BaCa3Ir2Ag2N2 (Fmmm) / r²SCAN-L / average volume per atom: 21.0 Å³/atom
GdMnCo₄ (F-43m, no. 216) / DFT-r2SCAN (remark: not the ground state; without LO-TO splitting) / maximum zone-center phonon frequency (no LO-TO splitting): 305 cm^-1
Zn₂Mn₂S₃Te (Pm, no. 6) / DFT-HSE06 / formation enthalpy: -0.80 eV per atom
In₂BSb₃ (P3m1, no. 156) / SG4 / average volume per atom: 28.6 Å³/atom